Calculated properties

Calculations on rhombohedral nickel rhodium oxide (Ni₂Rh₃O₈) (#166) with r2SCAN+U yield a density of 6.09 g/cm³, an energy above competing phases of 182 meV/atom and a states at Fermi level of 0.40 per eV per atom. Calculations on La2AlI3 (P4/nmm) with DFT (r2SCAN) yield a density of 5.32 g/cm³, a cohesive energy of 3.78 eV/atom and a states at Fermi level of 0.482 per eV per atom. Calculations on tetragonal Al₄GeO₈ (#115) with DFT (r2SCAN) yield a density of 4.27 g/cm³ and a cohesive energy of 6.10 eV/atom. Experimentally, Al4GeO8 (phase not stated) has a density of 3.63 g/cm³. With DFT (r2SCAN), we obtain for trigonal copper telluride (Cu₅Te₄) (#156) a density of 6.70 g/cm³, an energy above competing phases of 77 meV/atom, a cohesive energy of 3.18 eV/atom and a states at Fermi level of 0.25 per eV per atom.